Simulation summary

PET-OMat-S (machine-learned potential) run on hexagonal NbNiSn (P6₃/mmc) (remark: without LO-TO splitting) finished: highest-frequency Γ mode without LO–TO splitting = 226 1/cm